Simulation summary

Compound, Space group, System, Method, Remark, Result
cubic zinc-blende GaN with 8.33% of the cations substituted by Ca and 8.33% by Sn, -, "σ = 0, single SQS configuration, Ga40Ca4Sn4N48", PBEsol, not checked against measurements, energy above the wurtzite phase 13.2 meV per formula unit
MoO2Cl2* + Si* → MoO2Cl* + SiCl* on Mo(321) (5.4 Si/nm² precoverage), -, A = 1.11 nm², r2SCAN+rVV10//rev-vdW-DF2, "the same calculation in rev-vdW-DF2 missed its lab check on clean surfaces' barriers; the barrier may be too low, as DFT didn't follow the whole path", "ΔE_a,app (covered − clean), with gas-phase reference states 3.49 eV"
HF2⁻-mediated Ge–Si bond breaking with NH4⁺ participation in the SiGe model compound Ge(SiH3)2(OH)-SiH3 in water, -, "direct mechanism with no adduct intermediate, 3 additional explicit waters, preformed etchant complex at 1 mol/L", LC-ωPBE-D3(BJ)/SMD//B3LYP-D4, this method missed its lab check, "Gibbs free energy of the reactant complex relative to the separated reactants at 25 °C 18.0 kJ/mol; ΔG(separated reactants → intermediate) at 25 °C, with the bond cleaved and a new substituent on the central atom 170.4 kJ/mol; Gibbs free energy change from the separated reactants to the product complex at 25 °C 5.1 kJ/mol"
InGaZnO4 quenched into the amorphous state at 270 K ps⁻¹, -, "O atom (neighbours Zn at 1.99 Å (which has 3 O), Ga at 1.99 Å (5 O), Ga at 2.05 Å (5 O), In at 2.20 Å (6 O); 2.74 Å from the defect) at an O vacancy (charge 0; the missing O was bonded to 1 Ga and 2 Zn; nearest metals Ga at 1.5 Å, Zn at 1.7 Å, Zn at 1.9 Å, Ga at 2.7 Å and Ga at 2.7 Å), 1 eV smearing, energy calibration from the experimental ZnO peak position", r2SCAN with half a core hole, such values missed their lab check; a learned potential made the glass; includes a lasting rearrangement of the glass, "oxygen K-edge XAS onset (0.25 Mb cross-section threshold) 532.59 eV; center of mass of the O K-edge XAS spectrum between 528 and 548 eV 538.52 eV; X-ray absorption peak energy E_p (O K edge, 1st of 3 peaks) 535.4 eV; O K-edge absorption peak energy (2nd of 3 peaks) 538.7 eV; O K-edge XANES peak position (peak 3 of 3) 541.9 eV"
reaction cyclo[C(CH3)(Si)CHCHCHCH]* → (MeCp)* + Si* on Si-terminated ZrSi2(021) (axes c < a < b), -, -, rev-vdW-DF2, not checked against measurements, ΔE_rxn (species adsorbed separately) -0.30 eV
H2O2* → 2 OH* at an Ir(111) surface covered beforehand by 1.9 (EtCp) per square nanometre, -, A = 1.61 nm², RPBE//rev-vdW-DF2, any barrier to entering the layer is left out, transition-state energy relative to the gas-phase reactant 0.23 eV
"silicon (001) (clean, 2x1 reconstruction)", -, "band of the umbrella of CH3 bonded to Si (one mode per cell) at the reacting site after the step SiH3CH3(g) → SiH2CH3* + H* (at the two atoms of one dimer (bare Si and bare Ge)), simulation cell of 2.4 nm²", r2SCAN+rVV10, not checked against measurements; the product may have lower forms, out-of-plane IR intensity per cell 0.2 km/mol
splitting of Al(C2H5)* into Al* and C2H5* on the Al-terminated (100) facet of NiAl, -, -, harmonic transition-state theory on rev-vdW-DF2, "this method missed its lab check on barriers; the barrier may be too low, as DFT didn't follow the whole path", decadic logarithm of the forward rate coefficient in s⁻¹ at 200 °C 5.4; decadic logarithm of the forward rate coefficient in s⁻¹ at 300 °C 6.5; decadic logarithm of the forward rate coefficient in s⁻¹ at 400 °C 7.3; log10 of the reverse reaction rate per site in s⁻¹ at unit coverages and 300 °C 4.3
Ti substituting for Mo at the coincidence interface of tetragonal MoSi2(110) with Ti-terminated TiN(111), -, "on the highest-compression Mo site, 1 solute per 0.71 nm², 4:9 surface-cell ratio, 0.1° in-plane rotation, TiN under 0.9% and 0.6% strain", r²SCAN, "not checked against measurements; an idealized interface, with no sites tried inside the TiN; may not be fully relaxed", impurity segregation energy with respect to a substitutional lattice site in bulk MoSi2 (negative if bound) -0.08 eV
a-InGaZnO (In:Ga:Zn = 3:1:1), -, "O atom (bonded to 1 In and 3 Zn; 2.62 Å from the defect) at interstitial H (charge -1; as H on metal; nearest metals Zn at 1.6 Å, In at 1.9 Å, In at 2.3 Å, Zn at 3.0 Å and Zn at 3.5 Å)", r²SCAN, "not checked against measurements; a learned potential made the glass; usually not the lowest form at this charge; without the cell's charged background, about 0.2 eV higher per unit of positive charge; with the core hole its sign may differ", initial-state ΔBE(O 1s) vs. the O mean in the defect-free film 0.34 eV; change in the atom's initial-state O 1s binding energy on introducing the defect -0.21 eV
TaC, Fm-3m, "Fe migration by the vacancy mechanism, on C's site, paired with a vacancy of C", optB86b-vdW on r2SCAN geometries, not checked against measurements, solute–vacancy binding enthalpy at 0 K (positive when the pair is bound) 0.08 eV
*RhCl(PF3)2 → *Rh(PF3)2 + *Cl on Rh(211) predosed with boron to 11.2 atoms nm⁻², -, A = 1.78 nm², harmonic transition-state theory on r2SCAN+rVV10//rev-vdW-DF2, "the same calculation in rev-vdW-DF2 missed its lab check on clean surfaces' barriers; the surface itself rearranges; only an estimate, as no saddle converged; the slab's lower magnetic state isn't used; may be too fast, as any rise to the separated fragments isn't counted", log10 of the reaction probability per incident gas molecule at 300 °C 0.0
hexagonal La2O3, P-3m1, "Ge on La's site next to Ge on La's site, charge +1, spin 1/2, about C1 symmetry, nucleus: Ge with 4 O at 1.75 to 1.79 Å, part of the defect, 3.76 Å from the atom with the most spin", PBEsol on HSE06 geometries, this charge is never the stable one; the isotropic part lacks core polarization, isotropic component of the germanium-73 hyperfine tensor -1.02 MHz; ⁷³Ge anisotropic hf coupling A_aniso (A∥ = A_iso + 2A_aniso) -0.15 MHz
CHCN on the Co/Si-terminated (110) surface of CoSi2, -, -, rev-vdW-DF2, this method missed its lab check, "reaction energy to form it from the gases CH4, NH3 and H2 3.13 eV"
amorphous In-Ga oxide (In:Ga = 1:2), -, "Ga atom (bonded to 4 O; 3.86 Å from the defect) at an O vacancy holding one H (charge +1; as H on metal; the missing O was bonded to 1 In and 2 Ga; nearest metals Ga at 1.8 Å, Ga at 1.9 Å, In at 2.1 Å, Ga at 3.0 Å and Ga at 3.3 Å)", LAK on r2SCAN geometries, such values missed their lab check; a learned potential made the glass, C_Q (e²qQ/h) of ⁷¹Ga -20.8 MHz
NiSi2, Fm-3m, "Ru impurity, rich limits from the elemental reference phases or the onset of spontaneous vacancy formation, neglecting secondary compound phases", optB86b-vdW on r2SCAN geometries, the same calculation in r2SCAN missed its lab check; this route is in doubt, "Q (V_Ni mechanism, equilibrium, Ni-rich, from the most stable site) 5.89 eV; equilibrium activation energy for diffusion by the Ni vacancy mechanism, relative to its most stable site (Si-rich limit) 4.88 eV"
a-InGaZnO (In:Ga:Zn = 1:1:2), -, "O atom (bonded to 1 In, 1 Ga and 1 Zn; 3.13 Å from the defect) at an O vacancy (charge 0; the missing O was bonded to 1 In and 2 Zn; nearest metals Zn at 1.6 Å, Zn at 1.6 Å, In at 2.1 Å, Zn at 2.8 Å and In at 3.0 Å)", r²SCAN, not checked against measurements; a learned potential made the glass; with the core hole its sign may differ, initial-state ΔBE(O 1s) vs. the O mean in the defect-free film -0.48 eV; change in the atom's initial-state O 1s binding energy on introducing the defect 0.04 eV
C-type Y2O3, -, "silicon-on-yttrium substitution complexed with hydrogen at an interstitial site, charge +1, spin 1/2, on the Y site with 6 O at a mean 2.28 Å, about C1 symmetry, nucleus: O with 3 Y at 2.20 Å, 2.9 Å from the atom with the most spin", HSE06, this charge is never the stable one, site-projected net spin of p character (PAW sphere) 0.023 electrons
O interstitial at SiO2/4H-SiC interfaces on the two polar faces, -, "interface 1, SiO2 against the Si face ((0001)) of 4H-SiC, 7.2 Å into the 4H-SiC, bonded to 1 C and 2 Si when charged +2, to 4 Si when charged -2", HISS, one site in one model; the same calculation in HSE06 missed its lab check, "ε(0/-2) − E_VBM, 4H-SiC 2.90 eV"
SiC, P63mc, "6H polytype, in tension along [2-1-10], other stresses relaxed", PBEsol, -, true stress in tension at 30% strain 55.0 GPa; true stress in tension at 32.5% strain 54.6 GPa
oxygen interstitial near the heterointerface of an amorphous La2O3 film on amorphous SiO2, -, "located 4.8 Å inside the amorphous SiO2 layer from interface 2, coordinated by 1 O + 1 Si at charge 0 and by 2 Si at charge -2", HSE06, one site in one model; a metastable level; this method missed its lab check, 0/-1 CTL referenced to the VBM of amorphous La2O3 1.74 eV; trap level (0/-1) below E_C of a-La2O3 2.99 eV; 0/-1 CTL referenced to the VBM of amorphous SiO2 3.95 eV; trap level (0/-1) below E_C of a-SiO2 3.53 eV
reaction Ru(Me-amd)(CO)* → Ru(Me-amd)* + CO* on Al/Ru-terminated RuAl(110), -, "Me-amd: N,N'-dimethylacetamidinate", optB88-vdW//rev-vdW-DF2, this method puts whole depositions too far uphill, ΔE_rxn (species adsorbed separately) -0.19 eV
baddeleyite-type HfO2, -, "tin-on-hafnium substitution complexed with a titanium-on-hafnium substitution, charge -1, spin 1/2, about C1 symmetry, nucleus: Hf with 7 O at 2.05 to 2.25 Å, 3.38 Å from the atom with the most spin", HSE06, hardly checked against measurements for such a metal; the isotropic part lacks core polarization, smallest-magnitude principal value of the ¹⁷⁷Hf hyperfine tensor 9.32 MHz; intermediate-magnitude principal value of the ¹⁷⁷Hf hyperfine tensor 9.82 MHz; ¹⁷⁷Hf HFC principal value A_ii (greatest in magnitude) 10.3 MHz
Pmc21 MgZnO2 doped with 1.3×10^21 cm^-3 Mo on Mg sites (6.25% substitution), -, "ordered alloy, periodic array of neutral dopants, at the undoped r2SCAN lattice, site symmetry 1, no spin-orbit coupling", r²SCAN, "not checked against measurements; another form is close in energy, and other methods may prefer it", "mean energy of the lowest majority-spin Mo d level in the conduction band above the valence band edge 2.82 eV; bottom edge of the lowest Mo d level (majority spin) in the CB relative to the VBM 2.78 eV; top of the lowest spin-majority Mo d-derived band in the CB, measured from the VBM 2.96 eV; occupation of the lowest majority-spin Mo d state in the CB 100 %; Mo weight of the lowest majority-spin Mo d level in the conduction band 67 %"